Simulation summary

| compound | method | remark | transition level above valence band (0/-1) [eV] | transition level below conduction band (0/-1) [eV] | transition level relative to the vacuum level (0/-1) [eV] |
|---|---|---|---|---|---|
| Nb_Mo with adjacent adsorbed H in monolayer 2H-MoSe2 without substrate | rev-vdW-DF2 | the same atoms are lower as another defect; such values missed their lab check | 1.69 | -0.19 | -3.85 |